DFT results

amorphous In-Ga-Zn-O (In:Ga:Zn = 2:1:3), In atom (bonded to 5 O; 3.67 Å from the defect) at interstitial H (charge -1; as H on metal; nearest metals In at 1.8 Å, Ga at 1.9 Å, Zn at 2.5 Å, Zn at 3.2 Å and In at 3.3 Å) by HSE06 on r2SCAN geometries (remark: such values missed their lab check, which had only other elements; a learned potential made the glass; usually not the lowest form at this charge; includes a lasting rearrangement of the glass) => ¹¹⁵In C_Q -126 MHz
a-In-Zn-O (cation ratio In:Zn = 1:1), In atom (bonded to 6 O; 3.57 Å from the defect) at interstitial H (charge -1; as a hydroxyl; nearest metals In at 2.6 Å, Zn at 2.6 Å, In at 2.6 Å, In at 2.9 Å and Zn at 2.9 Å) by LAK on r2SCAN geometries (remark: such values missed their lab check, which had only other elements; a learned potential made the glass; metals trap two of the electrons, and in HSE06 such forms are almost never as stable as charge +1; includes a lasting rearrangement of the glass; the sign means little, as η is near 1) => ¹¹⁵In C_Q 191 MHz
a-In-Ga-O (cation ratio In:Ga = 1:5), In atom (bonded to 5 O at 2.05 to 2.21 Å), defect-free, melt-quenched sample 8 by LAK on r2SCAN geometries (remark: such values missed their lab check, which had only other elements; a learned potential made the glass) => ¹¹⁵In C_Q 251 MHz
amorphous In-Ga-Zn-O (In:Ga:Zn = 2:1:1), In atom (bonded to 5 O; to 6 O without the defect; 2.85 Å from the defect) at interstitial H (charge -1; as a hydroxyl; nearest metals In at 2.4 Å, Ga at 2.5 Å, In at 2.8 Å, In at 2.8 Å and In at 3.2 Å) by LAK on r2SCAN geometries (remark: such values missed their lab check, which had only other elements; a learned potential made the glass; it may ionize in a larger cell; metals trap two of the electrons, and in HSE06 such forms are almost never as stable as charge +1; includes a lasting rearrangement of the glass) => ¹¹⁵In C_Q -265 MHz
amorphous In-Ga-Zn-O (In:Ga:Zn = 2:1:2), In atom (bonded to 5 O; 3.56 Å from the defect) at an O vacancy holding one H (charge -1; as H on metal; the missing O was bonded to 1 Ga and 3 Zn; nearest metals Zn at 1.7 Å, Ga at 2.1 Å, Zn at 2.5 Å, Zn at 2.8 Å and In at 2.8 Å) by LAK on r2SCAN geometries (remark: such values missed their lab check, which had only other elements; a learned potential made the glass; it may ionize in a larger cell; metals trap two of the electrons, and in HSE06 such forms are almost never as stable as charge +1; the sign means little, as η is near 1) => ¹¹⁵In C_Q -94 MHz
a-In-Ga-O (cation ratio In:Ga = 3:1), In atom (bonded to 6 O and 1 H; to 6 O without the defect; 2.43 Å from the defect) at interstitial H (charge -1; as H on metal; nearest metals In at 1.9 Å, In at 1.9 Å, In at 2.4 Å, In at 3.1 Å and In at 3.2 Å) by r²SCAN (remark: such values missed their lab check, which had only other elements; a learned potential made the glass; usually not the lowest form at this charge; the sign means little, as η is near 1) => ¹¹⁵In C_Q -224 MHz, electric field gradient asymmetry parameter 0.97
a-In-Ga-O (cation ratio In:Ga = 1:1), In atom (bonded to 7 O; to 6 O without the defect; 3.15 Å from the defect) at an O vacancy with one H 3.0 Å away (charge +1; as H on metal; the missing O was bonded to 2 In and 2 Ga; the metals nearest to the vacant site are In at 2.2 Å, Ga at 2.4 Å, Ga at 2.4 Å, In at 2.8 Å and Ga at 3.4 Å) by HSE06 on r2SCAN geometries (remark: such values missed their lab check, which had only other elements; a learned potential made the glass) => ¹¹⁵In C_Q -241 MHz
a-In-Zn-O (cation ratio In:Zn = 2:1), In atom (bonded to 6 O at 2.12 to 2.52 Å), defect-free, melt-quenched sample 8 by r2SCAN with semicore states (remark: such values missed their lab check, which had only other elements; a learned potential made the glass; the sign means little, as η is near 1) => ¹¹⁵In C_Q 122 MHz
amorphous In-Ga-Zn oxide (In:Ga:Zn = 4:1:1), In atom (with a share of the trapped electrons; neighbours O at 2.11, 2.16, 2.36, 2.38 and 2.50 Å; nearest metal In at 2.90 Å; 2.1 Å from the defect) at an O vacancy (charge 0; the missing O was bonded to 3 In; nearest metals In at 1.7 Å, In at 2.1 Å, In at 2.5 Å, In at 3.1 Å and In at 3.1 Å) by r²SCAN (remark: such values missed their lab check, which had only other elements; a learned potential made the glass; it may ionize in a larger cell) => ¹¹⁵In C_Q 228 MHz, electric field gradient asymmetry parameter 0.62
a-In-Zn-O (cation ratio In:Zn = 5:1), In atom (bonded to 6 O; 3.76 Å from the defect) at an O vacancy (charge +2; the missing O was bonded to 3 In; nearest metals In at 2.1 Å, In at 2.1 Å, In at 2.7 Å, Zn at 3.0 Å and In at 3.8 Å) by r²SCAN (remark: such values missed their lab check, which had only other elements; a learned potential made the glass) => ¹¹⁵In C_Q 340 MHz, electric field gradient asymmetry parameter 0.75
amorphous In-Ga oxide (In:Ga = 2:1), In atom (bonded to 5 O at 2.08 to 2.46 Å), defect-free, quenched sample 4 by LAK on r2SCAN geometries (remark: such values missed their lab check, which had only other elements; a learned potential made the glass) => ¹¹⁵In C_Q -186 MHz
amorphous In-Ga-Zn-O (In:Ga:Zn = 3:1:1), In atom (bonded to 5 O and 1 H; to 6 O without the defect; 1.92 Å from the defect) at an O vacancy holding one H (charge -1; as H on metal; the missing O was bonded to 2 In and 2 Zn; nearest metals Zn at 1.9 Å, In at 2.2 Å, In at 2.3 Å, Zn at 2.3 Å and Zn at 3.0 Å) by HSE06 on r2SCAN geometries (remark: such values missed their lab check, which had only other elements; a learned potential made the glass; it may ionize in a larger cell; metals trap two of the electrons, and in HSE06 such forms are almost never as stable as charge +1; the sign means little, as η is near 1) => ¹¹⁵In C_Q 144 MHz
amorphous In-Ga oxide (In:Ga = 1:2), In atom (bonded to 6 O; 3.43 Å from the defect) at interstitial H (charge -1; as a hydroxyl; nearest metals Ga at 2.5 Å, In at 2.7 Å, Ga at 2.8 Å, Ga at 3.0 Å and In at 3.1 Å) by HSE06 on r2SCAN geometries (remark: such values missed their lab check, which had only other elements; a learned potential made the glass; metals trap two of the electrons, and in HSE06 such forms are almost never as stable as charge +1) => ¹¹⁵In C_Q 303 MHz
amorphous In-Ga-Zn-O (In:Ga:Zn = 10:1:1), In atom (neighbours O at 2.11, 2.14, 2.15, 2.25 and 2.31 Å; H at 1.87 Å; nearest metal In at 2.95 Å; 1.87 Å from the defect) at interstitial H (charge -1; as H on metal; nearest metals In at 1.9 Å, In at 2.2 Å, Ga at 2.9 Å, Zn at 2.9 Å and In at 3.1 Å) by r²SCAN (remark: such values missed their lab check, which had only other elements; a learned potential made the glass; usually not the lowest form at this charge; the sign means little, as η is near 1) => ¹¹⁵In C_Q 222 MHz, electric field gradient asymmetry parameter 0.98
a-In-Zn-O (cation ratio In:Zn = 1:2), In atom (bonded to 5 O; to 6 O without the defect; 2.55 Å from the defect) at an O vacancy with one H 3.9 Å away (charge -1; as H on metal; the missing O was bonded to 1 In and 3 Zn; the metals nearest to the vacant site are In at 1.7 Å, Zn at 1.8 Å, In at 2.4 Å, In at 2.5 Å and Zn at 3.2 Å) by LAK on r2SCAN geometries (remark: such values missed their lab check, which had only other elements; a learned potential made the glass; it may ionize in a larger cell; metals trap two of the electrons, and in HSE06 such forms are almost never as stable as charge +1; includes a lasting rearrangement of the glass) => ¹¹⁵In C_Q 250 MHz
amorphous In-Ga-Zn-O (In:Ga:Zn = 3:2:1), In atom (bonded to 6 O; 3.51 Å from the defect) at an O vacancy holding two H (charge +2; as one H on metal and a hydroxyl; the missing O was bonded to 2 In and 2 Ga; nearest metals Ga at 1.7 Å, In at 2.3 Å, In at 2.4 Å, Ga at 2.6 Å and In at 3.5 Å) by LAK on r2SCAN geometries (remark: such values missed their lab check, which had only other elements; a learned potential made the glass) => ¹¹⁵In C_Q 158 MHz